First-principles data

Calculations on P21/c ZrO2 with Al on 12.5% of the cation sublattice, compensating vacancies on 3.12% of the O sublattice and the dopants on neighbouring sites in a cluster (fully relaxed Zr28Al4O62 supercell) with HSE06 on r²SCAN+rVV10 geometries (remark: not checked against measurements) yield a ΔE_HOMO relative to the polar Pca2_1 phase, aligned at the anions of 0.06 eV and a ΔE_C relative to the polar Pca21 phase (aligned at the anions) of 0.09 eV.
Calculations on a missing O atom adjacent to La at the Al position in sapphire (alumina) (charge +1, spin 1/2, about C1 symmetry, nucleus: O with 4 Al at 1.87 to 1.98 Å, 3.3 Å from the atom with the most spin) with r²SCAN on HSE06 geometries yield a C_Q(¹⁷O) of 2.06 MHz and an atomic spin population (Voronoi partitioning) of 0.058 electrons.
With HSE06 on r²SCAN geometries, we obtain for an O atom (bonded to 1 Ga and 3 Zn; 3.62 Å from the defect) at interstitial H (charge -1; as a hydroxyl; nearest metals Ga at 2.5 Å, Zn at 2.6 Å, Zn at 2.8 Å, Zn at 2.8 Å and Ga at 3.1 Å) in non-crystalline Ga-Zn oxide of metal composition Ga:Zn = 1:1 (remark: such values missed their lab check; a learned potential made the glass; metals trap two of the electrons; includes a lasting rearrangement of the glass) a ¹⁷O QCC (C_Q) of 2.99 MHz.
With RPBE on r²SCAN geometries, we obtain for the recoil ejection of HfF from the surface of rearranged form of bare monoclinic HfO2(001), then modified (O replaced by 2 F: 11.4 per nm²) (kick along the outward normal to the group HfF as a whole with ligands that it shared with its neighbours, which has 2 Hf-O, 4 Hf-F and 1 F-Hf bonds to the surface and whose Hf lies 1.22 Å below the highest atom, 1.06 nm² cell at 0 K) (remark: not checked against measurements) an unrelaxed removal energy of neutral HfF (all atoms fixed) of 19.24 eV.